Zr2TiPt (P4/mmm) | r2SCAN meta-GGA | mean density of states in a window of roughly ±0.2 eV centred on EF: 0.888 states/eV per atom | ⟨vF⟩: 3.502 10⁵ m/s
SrCaMgS3 (C2/c) | PBEsol+D3(BJ) | calculated min. direct gap: 2.890 eV
AlMoTi2 (P4/mmm) | DFT (PBEsol) (remark: without LO-TO splitting) | highest phonon wavenumber at q = 0 (without LO–TO splitting): 316 cm⁻¹
OSc2Zn (R3m) | r²SCAN+rVV10 | mean density of states in a window of roughly ±0.2 eV centred on EF: 0.731 states/eV per atom | ⟨vF⟩: 2.559 10⁵ m/s
ordered BaSe0.75Te0.25 (I4/mmm) | PBE0 | calculated band-gap energy: 3.31 eV
NbIrNiZn (I-4m2) | r2SCAN meta-GGA | mean density of states in a window of roughly ±0.2 eV centred on EF: 0.487 states/eV per atom | ⟨vF⟩: 1.920 10⁵ m/s | ħω_p (directional average): 1.653 eV | ab-plane unscreened plasma frequency: 1.784 eV | mean ρ0 × λ over crystal directions: 67.19 10⁻¹⁶ Ω m² | basal-plane ρλ: 69.47 10⁻¹⁶ Ω m²
Co6GeSi2Zn3 (Cmmm), biaxial ε∥ = +1%, (001) plane | DFT (PBEsol) | lowest q = 0 optical phonon frequency ν_opt (minus sign if imaginary): 124.8 cm⁻¹
Al2CaCu4 (I4/mmm) | r²SCAN-L (remark: doubtful: it includes the strain energy of another functional's geometry) | formation energy from the elements: -0.25 eV atom⁻¹
Ni2PdSi2 (P4/mbm) | SevenNet-0 (machine-learned potential) | isotropic shear modulus μ (Hill approximation): 44.19 GPa | VRH Young's modulus: 122.6 GPa | elastic stiffness c11: 226.5 GPa | elastic stiffness c12: 179.2 GPa | elastic stiffness c13: 139.0 GPa | elastic stiffness c33: 268.7 GPa
YRu2P2 (I4/mmm), +2.25% shear strain between [100] and [001] | r2SCAN meta-GGA | lowest q = 0 optical phonon frequency ν_opt (minus sign if imaginary): 97.72 cm⁻¹
LuCuO2 (R-3m) | r2SCAN meta-GGA | formation energy from the elements: -2.60 eV atom⁻¹
SSn3 (R-3c) | HSE06 hybrid DFT | calculated band-gap energy: 0.00 eV
Rh9Ta2Zr (P-3m1), +2% uniaxial deformation along [11-20] | DFT (PBEsol) | average volume per atom: 14.6 A^3/atom
BiCd2In (P4/mmm) | r2SCAN meta-GGA | average volume per atom: 26.0 A^3/atom
MgMn2Y4Zn5 (I4mm) | DFT (PBEsol) | magnetic moment per atom: 0.53 μ_B/atom
CsSeTeY (R3m), at the lattice parameters of CsAcTeSe | HSEsol | calculated min. direct gap: 2.744 eV